Calculated properties

We ran RPBE on diffusion of the pair of substitutional Sb and a vacancy on Si sites along the (110) twin boundary in MnP-type NiSi (remark: not checked against measurements) and found that its segregation energy referenced to the identical defect in bulk NiSi (negative values favor segregation) is -0.80 eV.